With HSE06 on r²SCAN geometries, we obtain for an O atom (bonded to 2 Ga and 1 Zn; 2.95 Å from the defect) at interstitial H (charge -1; as H on metal; nearest metals Ga at 1.6 Å, Zn at 2.0 Å, Ga at 2.6 Å, Zn at 3.1 Å and In at 3.2 Å) in low-density amorphous InGaZnO4 (5.53 g/cm³) (remark: such values missed their lab check; a learned potential made the glass; usually not the lowest form at this charge; the sign means little, as η is near 1) a ¹⁷O quadrupole coupling C_Q (eQV_zz/h) of 4.49 MHz.